DFT results

HfCoRu2C [P4/mmm] | r2SCAN meta-GGA | Curie point: 285 K | TMF: 336 K | paramagnetic Curie temperature θp: 336 K | spin-wave bandwidth: 260 meV